DFT results

Formula, Space group, System, Method, Computed E_g [eV]
In2NAs, P3m1, "(11-20) surface, 3.9 Å film", DFT (PBEsol), 1.4
orthorhombic Ag2PdO2 (silver palladium oxide), Immm, "(010) facet, 11.4 Å thick", HSE03, 0.0